First-principles data

Task: estimate the HSE06 result for tetragonal Mn-Co-Pt-Ni compound MnCo₃Pt₂Ni₂ (space group P4̄m2) (at 16 GPa).
Answer: magnetic moment 1.51 μB per atom

Q: What does mBEEF give for cubic Laves phase YCo2 (space group Fd-3m) (-1.6% biaxial strain in the (111) plane)?
A: The magnetic moment is 0.60 μB per atom.
Measurements on unstrained YCo2 (amorphous) find a saturation moment per atom of 1.07 μB (per Co atom, extrapolated to 0 K).

Q: What does PBEsol give for rhombohedral vanadium chromium antimonide V₃Cr₃Sb₂ (space group R32) (on the lattice of V3Mo3Sb2)?
A: The magnetic moment is 0.13 μB per atom.

Task: estimate the Hartree-Fock result for orthorhombic scandium iron oxide Sc₃FeO₆ (space group Cmc2₁) (spins alternating (001) planes).
Answer: magnetic moment 0.00 μB per atom